Calculated properties

Q: What does r²SCAN give for polar orthorhombic (Pca21) ZrO₂ with Er on 6.25% of the cation sites and compensating vacancies on 1.56% of the O sites ((111) layer strained biaxially by -2%, random alloy modelled by a single Zr₃₀Er₂O₆₃ SQS, no domain walls, long axis as 1 and polarization direction as 3, fluorite taken as the nonpolar reference) (remark: not checked against measurements)?
A: The elastic stiffness C44 is 81 GPa, the elastic stiffness C55 is 79 GPa and the elastic stiffness C66 is 114 GPa.

Task: estimate the r²SCAN result for polar orthorhombic (Pca21) ZrO₂ with Ga on 6.25% of the cation sites and compensating vacancies on 1.56% of the O sites ((001) layer strained biaxially by -3%, random alloy modelled by a single Zr₃₀Ga₂O₆₃ SQS, no domain walls, long axis as 1 and polarization direction as 3, fluorite taken as the nonpolar reference) (remark: not checked against measurements).
Answer: elastic stiffness C44 74 GPa, elastic stiffness C55 75 GPa and elastic stiffness C66 124 GPa

Q: What does r2SCAN+rVV10 give for Pca21-phase Hf₀.₅Zr₀.₅O₂ with aluminum on 6.25% of its cation sites, 1.56% of its O sites vacant to compensate and a further 3.12% vacant without compensation (fully relaxed, one Hf₁₅Zr₁₅Al₂O₆₁ special quasirandom structure (SQS), single-domain, x_1 along the long axis and x_3 along P, with P referenced to fluorite) (remark: not checked against measurements)?
A: The elastic stiffness C44 is 74 GPa, the elastic stiffness C55 is 65 GPa and the elastic stiffness C66 is 113 GPa.

Task: estimate the HSE result for polar orthorhombic (Pca21) HfO₂ with Nd on 12.5% of the cation sites and compensating vacancies on 3.12% of the O sites (fully relaxed, one Hf₂₈Nd₄O₆₂ special quasirandom structure (SQS), single-domain, x_1 along the long axis and x_3 along P, with P referenced to fluorite) (remark: not checked against measurements; the polar phase is strongly distorted).
Answer: elastic stiffness C44 76 GPa, elastic stiffness C55 59 GPa and elastic stiffness C66 83 GPa

Task: estimate the LDA result for polar orthorhombic (Pca21) HfO₂ with Ca on 3.12% of the cation sites and compensating vacancies on 1.56% of the O sites (fully relaxed, one Hf₃₁CaO₆₃ special quasirandom structure (SQS), single-domain, x_1 along the long axis and x_3 along P, with P referenced to fluorite) (remark: not checked against measurements).
Answer: elastic stiffness C44 91 GPa, elastic stiffness C55 93 GPa and elastic stiffness C66 130 GPa

Task: estimate the LDA result for La/Nb co-substituted Pca2₁ ZrO₂ (La on 3.12% of cation sites, Nb on 3.12% of cation sites) (fully relaxed, one Zr₃₀LaNbO₆₄ special quasirandom structure (SQS), single-domain, x_1 along the long axis and x_3 along P, with P referenced to fluorite) (remark: not checked against measurements).
Answer: elastic stiffness C44 84 GPa, elastic stiffness C55 89 GPa and elastic stiffness C66 125 GPa

Q: What does GGA-PBEsol give for polar orthorhombic (Pca21) ZrO₂ with Gd on 6.25% of the cation sites and compensating vacancies on 1.56% of the O sites ((111) layer strained biaxially by 0%, random alloy modelled by a single Zr₃₀Gd₂O₆₃ SQS, no domain walls, long axis as 1 and polarization direction as 3, fluorite taken as the nonpolar reference) (remark: not checked against measurements)?
A: The elastic stiffness C44 is 70 GPa, the elastic stiffness C55 is 72 GPa and the elastic stiffness C66 is 105 GPa.

Q: What does r²SCAN give for polar orthorhombic (Pca21) HfO₂ with La on 6.25% of the cation sites and compensating vacancies on 1.56% of the O sites ((111) layer strained biaxially by +1%, random alloy modelled by a single Hf₃₀La₂O₆₃ SQS, no domain walls, long axis as 1 and polarization direction as 3, fluorite taken as the nonpolar reference) (remark: not checked against measurements)?
A: The elastic stiffness C44 is 86 GPa, the elastic stiffness C55 is 68 GPa and the elastic stiffness C66 is 107 GPa.